First-principles data

Task: estimate the PET-OMat-S (machine-learned potential) result for WPtGe in P4/nmm.
Answer: K0 101 GPa

Q: What does r2SCAN give for intermetallic Ti₂ZnAl₃ in P6₃/mmc (using the Sc₂ZnAl₃ cell parameters)?
A: The basal-plane ρe-ph at room temperature is 60.92 uOhm cm, the c-axis electron-phonon resistivity at room temperature is 52.52 uOhm cm, the electron-phonon coupling strength λ is 0.303 and the electronic MFP λe (T = 300 K) is 4.586 nm.

Q: What does PBEsol give for Ag1 Al1 S4 Si1 in I4̄?
A: The θD from the mean sound velocity is 320.8 K.

Task: estimate the r2SCAN result for ordered AlP₀.₆Sb₀.₄ in R3m (remark: doubtful: two programs disagree under PBEsol).
Answer: κL along the c axis at room temperature 16.36 W/(m·K)

Task: estimate the TM result for Cl1 Fe1 O6 Rb1 in P312.
Answer: formation energy per atom -0.53 eV per atom

Task: estimate the PET-OMat-S (machine-learned potential) result for EuPtSn2Si in I4mm.
Answer: G_VRH 26.45 GPa, polycrystalline Young's modulus (Hill) 71.15 GPa, stiffness matrix element C11 100.5 GPa, stiffness matrix element C12 58.49 GPa, stiffness matrix element C13 63.61 GPa and stiffness matrix element C33 120.4 GPa

Task: estimate the HSE06 result for Al4 As3 In3 P4 in R3m.
Answer: computed Eg^dir 1.496 eV and direction-averaged hole mass mh (harmonic mean) 0.263 m_e

Task: estimate the PBEsol result for intermetallic Mo₃Al₅ in Cmmm.
Answer: electronic density of states near the Fermi level (within about 0.2 eV) 0.668 states/eV per atom, G_VRH 74.39 GPa, polycrystalline Young's modulus (Hill) 194.2 GPa, ν_VRH 0.305, longitudinal wave speed cL in a polycrystal 6.706 km s⁻¹ and aggregate shear-wave velocity VS 3.551 km s⁻¹

Q: What does HSE06 give for MgCd3S4 in P-43m (-1.6% biaxial strain in the (001) plane)?
A: The computed electronic band gap is 2.63 eV.

Q: What does r2SCAN give for Ag2 Ga2 S1 Se3 in C2 ((001) plane strained biaxially by +1.6%, remaining dimensions unchanged)?
A: The minimum optical phonon frequency ω_min at the Γ point (imaginary modes negative) is 27.68 cm^-1.

Task: estimate the HSE06 result for Hg2 Mg1 S1 Te2 in Cm (remark: doubtful: it includes the strain energy of another functional's geometry).
Answer: formation energy per atom -0.55 eV per atom

Q: What does HISS give for intermetallic FeIr₂Rh₂ in Cm (remark: not the ground state)?
A: The computed electronic band gap is 0.00 eV.

Task: estimate the HSE06 result for calcium silver gallium telluride (Ca₂AgGaTe₄) in I4̄2m.
Answer: computed electronic band gap 2.10 eV

Q: What does HSE06 give for Ba8Ni3Pt in R-3m?
A: The electronic density of states near the Fermi level (within about 0.4 eV) is 0.535 states/eV per atom and the alloy formation enthalpy from the R3̄m parent compounds Ba₂Pt and Ba₂Ni is 1.565 meV per atom.

Task: estimate the r2SCAN result for intermetallic W₂CoPt in Pmm2.
Answer: electronic density of states near the Fermi level (within about 0.2 eV) 0.524 states/eV per atom, Fermi-surface average of vF 4.906 10⁵ m/s, unscreened plasma energy averaged over polarisation directions 5.149 eV and orientation-averaged ρλ product 9.999 10⁻¹⁶ Ω m²

Q: What does r2SCAN give for ScPtPdIn in F-43m?
A: The formation energy per atom is -0.99 eV per atom.

Task: estimate the MS0 result for intermetallic Zr₄RuCu in Cmmm ((100) plane strained biaxially by +1%).
Answer: atomic volume 19.3 Å³/atom

Task: estimate the WC result for Cu2 S1 Se3 Si1 Zn1 in Cm ((001) plane strained biaxially by +1.6%).
Answer: ΔE vs. the undeformed cell 2.590 meV per atom and mean biaxial stress (tension positive) 1.323 GPa

Task: estimate the WC result for niobium oxide (NbO₂) in Pa3̄.
Answer: electronic density of states near the Fermi level (within about 0.4 eV) 0.833 states/eV per atom

Q: What does rVV10 give for intermetallic MoMn₂Al in Fm3̄m ((001) plane strained biaxially by -3%)?
A: The electronic density of states near the Fermi level (within about 0.2 eV) is 0.811 states/eV per atom, the Fermi-surface average of vF is 2.320 10⁵ m/s, the spin polarization near the Fermi level is -71.41 %, the highest spin magnetic moment among all atomic sites is 0.635 Bohr magnetons, the ΔE vs. the undeformed cell is 26.62 meV per atom and the mean biaxial stress (tension positive) is -10.86 GPa.

Task: estimate the r²SCAN-L result for cadmium mercury thallium chloride (Cd₃HgTl₄Cl₄) in I4̄2m ((001) plane strained biaxially by +1.2%) (remark: doubtful).
Answer: electronic density of states near the Fermi level (within about 0.4 eV) 0.093 states/eV per atom

Q: What does PBEsol give for silver zinc gallium selenide (AgZn₂GaSe₄) in I4̄2m (uniaxial [110] strain of +2.4%, laterally clamped)?
A: The minimum optical phonon frequency ω_min at the Γ point (imaginary modes negative) is 46.83 cm^-1.

Task: estimate the HSE06+D3(BJ) result for RuOI2 in Immm.
Answer: atomic volume 23.0 Å³/atom

Q: What does DD-RSH-CAM give for SnH4 in C2/c (at 2 GPa)?
A: The computed Eg^dir is 7.117 eV.

Q: What does EAM (force field) give for Ti2CuAl3 in R-3m (remark: doubtful: it relaxed to a cell whose proportions differ from the given one's by over 8%)?
A: The K0 is 68 GPa.

Task: estimate the PBEsol result for intermetallic LaZnInGa₂ in Imm2 (using the LaAuInGa₂ cell parameters).
Answer: electronic density of states near the Fermi level (within about 0.2 eV) 0.317 states/eV per atom, unscreened plasma energy averaged over polarisation directions 3.585 eV and orientation-averaged ρλ product 26.28 10⁻¹⁶ Ω m²

Task: estimate the PET-OMat-S (machine-learned potential) result for C15 TaV2 in Fd-3m (-3% uniaxial strain along [110]).
Answer: ΔE vs. the undeformed cell 4.738 meV per atom and σ (uniaxial, tension positive) -3.576 GPa

Q: What does PBEsol give for intermetallic BaPdAgZn in R3m?
A: The θD from the mean sound velocity is 198.1 K.

Q: What does r2SCAN give for scandium indium gallium nitride (Sc₂InGaN₄) in Amm2 (-3.6% [100] uniaxial strain)?
A: The cell parameter a is 3.294 Å, the cell length b is 6.842 Å, the lattice constant c is 9.798 Å, the mass density is 4.971 g cm⁻³, the avg. NN distance rNN is 2.032 Å and the shortest center-to-vertex distance in the N coordination polyhedron is 1.990 Å.

Task: estimate the SCAN result for Bi3 Sb2 Te1 in P3̄m1.
Answer: atomic volume 32.1 Å³/atom

Task: estimate the r²SCAN50 result for ordered Ge₀.₅Si₀.₅C in R3m (at a pressure of 20 GPa).
Answer: computed electronic band gap 3.21 eV

Q: What does r2SCAN give for Lu1 O2 S1 Sc1 in P4mm?
A: The birefringence (ne − no) is -0.025.